Calculated properties

compound	symmetry	system	functional	remark	initial-state B 1s binding-energy shift from the perfect crystal (mean over 3 atoms 2.3 Å from the defect's centre) [eV]	initial-state B 1s binding-energy shift from the perfect crystal (mean over 5 atoms 2.7 Å from the defect's centre) [eV]	initial-state B 1s binding-energy shift from the perfect crystal (mean over 3 atoms 3.1 Å from the defect's centre) [eV]	initial-state B 1s binding-energy shift from the perfect crystal (mean over 2 atoms 3.9 Å from the defect's centre) [eV]
BN (boron nitride)	F-43m, No. 216	S–Be complex (S_N–Be_B), charge 0	r2SCAN	such values missed their lab check, which had only other elements	-0.02	-0.08	-0.19	0.25